| crystal | space group | functional | net magnetic moment μ [μB/atom] |
|---|---|---|---|
| hexagonal Mn2PCl | P-6m2, hexagonal | r2SCAN+rVV10 | 0.0 |
| triclinic Rb4Pb2Ti3O7 | P-1, triclinic | DFT-r2SCAN | 0.0 |
| Tl2FeCl5 | Cmcm | r2SCAN+U+rVV10 | 0.0 |
| orthorhombic CsPt3Pb | Cmcm, orthorhombic | DFT-r2SCAN | 0.0 |